First-principles data

Calculations on the vacancy–vacancy complex (Vac_Be–Vac_Be) in alpha-BeO (lowest-energy configuration for each charge state) with DFT (r2SCAN) (remark: not checked against measurements) yield a lowest principal value of the force dipole tensor at defect charge q = -2, Fermi level at the top of the valence band (positive when it dilates the crystal) of 0.4 eV, an intermediate principal value of the elastic dipole tensor (positive = expansive) for charge state -2, Fermi level at the VBM of 11.9 eV and a maximum eigenvalue of the elastic dipole tensor Pij for q = -2 and EF = E_VBM (positive = expansive) of 12.3 eV.
Calculations on the gas-phase silylation TaI5 + Si2Cl6 → Ta(SiCl3)I4 + SiCl3I with PW6B95-D3(BJ)//ωB97X-D3(BJ) (remark: not checked against measurements; an atom bridges the metal and another atom in the product) yield a ΔH_rxn at 298 K of 22.0 kJ/mol.
Calculations on gaseous YOBr (name: bromooxoyttrium) with G0W0@ωB97X-D3(BJ)//ωB97X-D3(BJ) (remark: not checked against measurements) yield a BE of occupied level 1 (levels counted from the highest, degeneracies grouped) of 9.3 eV, a BE of occupied level 2 (levels counted from the highest, degeneracies grouped) of 9.9 eV, a BE of occupied level 3 (levels counted from the highest, degeneracies grouped) of 10.0 eV, a BE of occupied level 4 (levels counted from the highest, degeneracies grouped) of 10.2 eV, a BE of occupied level 5 (levels counted from the highest, degeneracies grouped) of 10.3 eV and a BE of occupied level 6 (levels counted from the highest, degeneracies grouped) of 10.9 eV.
With DFT-PBEsol, we obtain for a 3-atom rhenium cluster supported on hydroxylated α-Al2O3(0001) bearing 15.3 bridging OH per square nanometre (non-reacted adsorption configuration) (remark: the same calculation in r2SCAN+rVV10 missed its lab check; may include a change of the surface itself; the flat form isn't level) an energy of the heaped or upright form relative to the flat-lying form of -0.91 eV.
With r²SCAN ΔSCF on HSE06 geometries, we obtain for an In atom (bonded to 5 O at 2.04 to 2.46 Å; 2.9 Å from the defect's centre; 1.0 Å into the amorphous InGaZnO4 from the interface) at an O vacancy with added H (charge +3; 1.6 Å into the amorphous InGaZnO4 from the interface) in a stack of amorphous InGaZnO4 capped with amorphous Al2O3 (remark: atoms' shifts narrowly missed their lab check; one small model of the interface; includes a wider rearrangement of the stack; an unsure alignment; atoms move off their sites; the passivant doesn't stay bonded at the defect) a ΔBE (In 3d, same atom, with defect minus without) of 0.56 eV.
Calculations on a surface Ru atom (bonded to H and 9 Ru, and to C of the adsorbate; level with the adsorbate-free surface's top heavy atom; one of 2 alike) beside intact adsorbed NiCp2 on adsorbate-free Ru(0001) (surface coverage 0.99 nm⁻²) with PBEsol ΔSCF on r²SCAN+rVV10 geometries (remark: its lab check passed, but had no case like this; partly dissociated, with a bond stretched by over 18%) yield an EB(Ru 3d5/2) (EF = 0, calibrated to one experimental line) of 279.74 eV and a binding energy offset of the ruthenium 3d5/2 photoemission peak from the substrate's own peak of -0.25 eV.
Calculations on an O atom (bonded to 2 Ga and 1 Zn; 1.70 Å from the defect) at interstitial H (charge -1; as a hydroxyl; nearest metals Ga at 2.3 Å, Zn at 2.5 Å, Ga at 2.7 Å, Zn at 2.8 Å and Ga at 2.9 Å) in Ga-Zn-O in the amorphous phase (Ga:Zn at. ratio 2:1) with DFT (r2SCAN) (remark: not checked against measurements; a learned potential made the glass; metals trap two of the electrons; without the cell's charged background, about 0.2 eV higher per unit of positive charge; with the core hole its sign may differ) yield an O 1s XPS binding energy shift (initial-state approximation) referenced to the mean of all O sites in the defect-free film of 0.00 eV and a defect-induced initial-state shift in the O 1s binding energy of the same atom of 0.29 eV.
Calculations on polar orthorhombic (Pca21) HfO2 with Si on 6.25% of the cation sites and Sn on 6.25% of the cation sites (unstressed, disorder represented by a single Hf28Si2Sn2O64 quasirandom cell) with r²SCAN+rVV10 (remark: the polar phase is strongly distorted) yield an effective coordination number of O of 3.0 and an average bond distance of O to its bonded neighbors of 2.066 Å.
Calculations on SiH2CH3 on Ru/Si-terminated RuSi(110) (CsCl type) with 14.4 Si/nm² precoverage (0.97 nm² surface supercell) with optB88-vdW//rev-vdW-DF2 (remark: the same calculation in rev-vdW-DF2 missed its lab check on clean surfaces; the surface itself rearranges) yield an E_f [CH4(g)/SiH4(g)/H2(g) reference] of -0.34 eV and a ΔE_ads relative to the clean surface (positive = weaker adsorption) of 0.71 eV.
Calculations on the reaction Al(CH3)* → Al* + CH3* on Al-terminated γ-TiAl(110) precovered with 11.0 C per nm² (1.37 nm² surface supercell) with RPBE//rev-vdW-DF2 (remark: the surface itself rearranges; the layer rearranges into a lower form than its reference; the layer has a lower arrangement that the search missed; the saddle has no imaginary mode on a rigid slab; counts from the reactant's rearranged layer; may include a further rebuilding of the surface) yield an ETS − EIS, with the adsorbed reactant as initial state of 1.26 eV.
With DFT (r2SCAN), we obtain for interstitial Hf at the Lomer edge dislocation in Si in Fd-3m (Burgers vector 1/2⟨110⟩, line along ⟨110⟩, glide plane (001), core structure: 5/7 ring, one defect per 15.4 Å of line) (remark: the crystal between the cell's cores is strongly sheared) a d_min(Hf–X) in bulk, X = any neighboring atom, charge state +1 of 2.51 Å, a Löwdin partial charge of Hf in the bulk for the +1 charge state of 0.06 e and a m_Hirshfeld(Hf) in the bulk, q = +1 of 0.80 Bohr magnetons.
With DFT (r2SCAN), we obtain for the Al–P complex (Al_Zn–P_Te) in cubic ZnTe (charge 0, C3v symmetry, local vibrational mode: the highest of 6 found about its light atoms, shared by the defect's Al and P) (remark: the defect has a further local mode, which wasn't calculated; further local modes may be missing) a harm. freq. of 414 cm⁻¹ and an ω_harm (64-site cell, 1 k-point) of 415 cm⁻¹.
With r²SCAN+rVV10 on r²SCAN geometries, we obtain for interstitial Ir in amorphous Hf2Si2O5N2 (charge +2, Fermi level at the gap centre, ⟨lowest-energy site⟩ averaged over the simulation cells) (remark: not checked against measurements; a learned potential made the glass) a heat of solution relative to bulk Ir of 3.86 eV and a solution energy with a gas-phase Ir atom as reference of -3.71 eV.
Calculations on the Zn–vacancy complex (Zn_Al–Vac_N) in 2H-AlN (net charge -1, electron spin 1/2, roughly Cs local symmetry) with DD-PBE0 on HSE06 geometries yield an integrated spin density summed over all Al sites of 0.63 electrons, an integrated spin density summed over all N sites of 0.29 electrons and an integrated spin density summed over all Zn sites of 0.08 electrons.
Calculations on the reaction H2O(g) → OH* + H* (dissociative adsorption) at the two atoms of one dimer (bare As and bare As) on clean InAs(001) β2(2×4) (top-layer dimer, 2.96 nm² cell) with rev-vdW-DF2//r²SCAN+rVV10 (remark: not checked against measurements) yield a reaction energy with the separated reactants as the zero of energy, to the product of 1.07 eV.
With r²SCAN+rVV10, we obtain for a surface Ta atom (bonded to 5 N, and to F of the adsorbate; 0.7 Å below the adsorbate-free surface's top heavy atom; one of 3 alike) beside intact adsorbed SiF4 on structurally distorted (100)-oriented cubic TaN with a bare surface (surface coverage 0.65 nm⁻²) (remark: the thin slab distorts; the surface is metastable, as it has a lower form; partly dissociated, with a bond stretched by over 18%) a smallest bond length d(Ta–N) of 2.17 Å, a longest Ta–N bond length of 2.34 Å and a distance from surface Ta to the bonded F atom of the adsorbate of 2.12 Å.
With rev-vdW-DF2, we obtain for OOH on O/Ir(111) at an O precoverage of 9.7 atoms/nm² (1.03 nm² surface supercell) (remark: this method missed its lab check on clean surfaces; the layer rearranges into a higher form than its reference, and a lower one may exist; the search may have missed a lower arrangement of the layer) a formation energy with H2O(g) and H2(g) as reference states of 3.66 eV.
With LAK on r²SCAN geometries, we obtain for an O atom (bonded to 1 Ga and 2 Zn; 3.13 Å from the defect) at interstitial H (charge -1; as H on metal; nearest metals Zn at 1.7 Å, Ga at 1.7 Å, Ga at 2.7 Å, Zn at 2.8 Å and Zn at 3.1 Å) in Ga-Zn-O in the amorphous phase (Ga:Zn at. ratio 1:2) (remark: such values missed their lab check; a learned potential made the glass; usually not the lowest form at this charge) a ¹⁷O quadrupole coupling C_Q (eQV_zz/h) of 5.06 MHz.
With RPBE on rescaled r²SCAN geometries, we obtain for an unsupported (111) film with a thickness of 1.24 nm, made of orthorhombic TiSi2 in Fddd (cell setting a shortest and c longest, 20 layers thick, Si termination top and bottom with the cut 0.28 Å above the next Si layer, ordered adsorbed Cl at 4.4 nm⁻² on the top side only, 300 K, current flowing along [10-1]) (remark: not checked against measurements; for the clean film: partly reconstructed from the ideal cut) a ballistic conductance relative to the clean film along the same crystal direction of 0.977.
Calculations on MgZnO2 (Pmc21) with 6.25% of the Mg sites occupied by In (1.3×10²¹ cm⁻³) (periodically doped ordered alloy, neutral impurities, r2SCAN cell parameters from before doping, excluding SOC) with TASK on r²SCAN geometries (remark: not checked against measurements) yield a band-unfolding weight on the Fermi surface of 62 %, a relative In weight in the band's Fermi-surface states of 22 % and a pre-doping band weight on the replaced atom at EF of 0.5 %.
Calculations on the etch step (*Ge)(*GeF)(*Si)SiF → the surface without it + SiF2(g) (SiF2 leaving, with its neighbour's F; once the site has reacted with 1 F2) on bare Si0.5Ge0.5(100) with buckled dimers (p(2×2)) (1.22 nm² supercell) with rev-vdW-DF2//r²SCAN+rVV10 (remark: r2SCAN+rVV10 missed its lab check on desorption; for the first to leave a perfect terrace; one random arrangement of the alloy) yield a reaction energy E_rxn with the separated products as the final state of 2.60 eV and a desorption energy E_des of the volatile product of 0.52 eV.
Calculations on an unsupported (0001) film with a thickness of 0.93 nm, made of hexagonal Ti in P63/mmc (4-layer slab) with RPBE on rescaled r²SCAN geometries (remark: this method missed its lab check on elements' work functions; the relaxation wasn't fully converged) yield a workfunction ϕ of 4.00 eV.
With r²SCAN-D4/SMD//B3LYP-D4, we obtain for the aqueous cleavage of the Ge-O bond of Ge(GeH3)3-OH (a cluster model of germanium) by acid hydrolysis with H3O⁺ (3 extra explicit H2O, [etchant] = 1 M, associative pathway) (remark: this method missed its lab check; the vibrations don't confirm a saddle) a relative Gibbs energy of TS2 (Ge-O cleavage and H transfer, 25 °C, separated reactants = 0) of 30.9 kJ/mol.
Calculations on Rh_i in a-SiCN:H ([H] = 21 at.%) (defect charge +1, ensemble average over cells) with HSE06 on r²SCAN geometries (remark: not checked against measurements; the glass is a bond-switching model; the guest binds to a flaw of the glass in some cells; may be too low, as a lower state was found) yield an Em (10 Å, from lowest-energy site) of 3.41 eV.